With PET-OMat-S (machine-learned potential), we obtain for tetragonal AuIrTi$_{4}$ (space group P4/mmm, tetragonal) a bulk modulus of 145 GPa. Calculations on Zn4OTeS2 (space group P-42m) with SevenNet-0 (machine-learned potential) yield a bulk modulus of 64 GPa. Calculations on rhombohedral PtMo$_{3}$Se$_{8}$ (space group R$\bar{3}$, rhombohedral) with MACE-MPA-0 (machine-learned potential) yield a bulk modulus of 112 GPa. With PET-MAD-S 1.6 (machine-learned potential), we obtain for NaMg2AlSe4 (space group I-42m) a bulk modulus of 42 GPa. With SevenNet-0 (machine-learned potential), we obtain for orthorhombic Pb$_{2}$Ge$_{3}$Si$_{3}$ (space group Amm2, orthorhombic) (remark: doubtful: it relaxed to a cell whose proportions differ from the given one's by over 8%) a bulk modulus of 52 GPa. With PBEsol, we obtain for Pd2AuAl (space group P4/mmm) a bulk modulus of 179 GPa. With r²SCAN, we obtain for TaPtSi (space group Pnma) a bulk modulus of 240 GPa. Calculations on tetragonal InLaCa$_{2}$N (space group P4/mmm, tetragonal) with HSE06 yield a bulk modulus of 57 GPa. Calculations on rhombohedral HgCd$_{4}$Te$_{5}$ (space group R3m, rhombohedral) with Stillinger-Weber (force field) yield a bulk modulus of 43 GPa. With PBEsol, we obtain for orthorhombic PbRb$_{2}$As$_{2}$ (space group Ibam, orthorhombic) a bulk modulus of 18 GPa. With PBEsol, we obtain for LaPt3Zn2 (space group P6/mmm) a bulk modulus of 160 GPa. Calculations on Sc2In2AlN5 (space group R3m) with MACE-MPA-0 (machine-learned potential) yield a bulk modulus of 189 GPa.